Computed values

| crystal | space group | system | functional | remark | result | experimental value |
|---|---|---|---|---|---|---|
| KNa$_5$Au$_2$O$_2$ | #139 | - | PBEsol | - | modulus of rigidity (Hill average) 19.44 GPa; polycrystalline Young's modulus (Hill) 48.40 GPa; highest Gamma-point phonon wavenumber of the calculated cell 355.3 cm-1 | - |
| B$_2$Al$_2$AsPSb$_2$ | #160 | - | MACE-MPA-0 (machine-learned potential) | doubtful: the cell and its end members may not have kept one structure | mixing enthalpy with respect to R3m BAlAsSb and R3m BAlPSb 0.978 meV/atom | - |
| Pb$_6$SSe$_3$Te$_2$ | #156 | neutral antisite S on the Se sublattice (site 1 of 3), 48-atom cell, from the pure elements | r²SCAN | - | formation energy 0.05 eV | - |
| FeNiI$_4$ | #11 | 2D form, 1 layer | r²SCAN | doubtful: it includes the strain energy of another functional's geometry | ΔH$_f$ -0.47 eV/atom | - |
| B1 NaBr | - | neutral interstitial O, 32-atom cell | PBE | - | maximum host-atom displacement 0.682 Å | - |
| alpha-quartz SiO$_2$ | - | Ag-for-Si substitution, 1 in 9 | PBE | doubtful | relative change in mean atomic volume 3.220 % | - |
| Mo2N | R-3m | - | PBEsol | doubtful: it includes the strain energy of another functional's geometry | ΔH$_f$ -0.38 eV/atom | Mo2N (phase not stated): formation enthalpy = -19.5 kcal/mol (298 K) |
| BiSb$_3$Se$_3$Te$_3$ | #6 | 2D form, 2 layers | LDA | doubtful | IP 4.97 eV | - |
| Pd$_2$GeSi | #31 | - | MACE-MPA-0 (machine-learned potential) | - | ΔH$_f$ -0.50 eV/atom | - |
| MgScGaC2 | P-4m2 | - | rSCAN | - | atomic volume 14.5 Å³/atom | - |
| Cs$_2$O | - | (11$\bar{2}$0)-oriented film, about 8 Å thick, with K for the outermost Cs | HSE06@PBE | - | calculated E$_g$^dir 1.735 eV | - |
| HfZrTi$_2$Ge$_4$Si$_4$ | #5 | - | r²SCAN | - | calculated band-gap energy 0.00 eV | - |
| Hf$_2$ZrS$_5$Se | #156 | As-for-S substitution (site 4 of 5), 1 in 20 | r²SCAN+rVV10 | doubtful | total magnetic moment per cell 0.344 μ_B; largest atomic spin magnetic moment 0.061 μ_B | - |
| WSiC$_2$ | #156 | (11$\bar{2}$0) slab, 6.2 Å film | optB86b-vdW | doubtful: it includes the strain energy of another functional's geometry | surface energy γ 2.33 J/m^2 | - |
| Co3Ni | P4/mmm | (110) surface, 5.2 Å film | vdW-DF-cx | - | workfunction 4.48 eV | - |
| MgZnO$_2$ | #59 | (010) slab, 6.4 Å film | HSE06@PBE | - | IP 6.55 eV | - |